Calculated properties

- tetragonal (P42/nmc) Hf0.5Zr0.5O2 with Ba on 9.38% of the cation sites and compensating vacancies on 4.69% of the O sites, stress-free, one quasi-random Zr15Hf14Ba3O61 cell: r2SCAN (remark: not checked against measurements; the tetragonal cell is distorted, and is tetragonal only on average) shortest edge length of the pseudo-cubic unit cell 5.171 Å, median of the three pseudocubic lattice parameters 5.185 Å, longest pseudocubic lattice parameter 5.213 Å